Computed values

PtAuZnGa3 (No. 129) | r²SCAN | cell volume per atom 17.9 A^3/atom
CuAlN2 (No. 122) | HSE06 | computed lowest direct bandgap 0.72 eV